According to transition-state theory on rev-vdW-DF2//r2SCAN+rVV10 (no better than guessing on published processes), the initial uptake of HfCl4 after the inhibitor 3-hexyne (100 Pa; a layer with a one-molecule gap in each cell wherever it stays) on bare Cu(111) vs. a-TiO2 (4.1 OH/nm²) (precursor pressure of 10 Pa) (remark: this method missed its lab check on sticking probabilities; first steps on ideal surfaces, not a film's selectivity; one patch of a glass that a learned potential made; the limits are for a further step that takes 1 s or no time; this approach missed its lab check on selectivity; uptake on TiO2 is rough) has a lower limit of the common logarithm of the Cu(111)-to-TiO2 uptake-rate ratio at 150 °C of -8.8, a lower limit of the common logarithm of the Cu(111)-to-TiO2 uptake-rate ratio at 350 °C of -11.1, an upper end of the range of log10(rate on Cu(111) / rate on TiO2) for uptake at 150 °C of 0.0 and an upper end of the range of log10(rate on Cu(111) / rate on TiO2) for uptake at 350 °C of -0.1.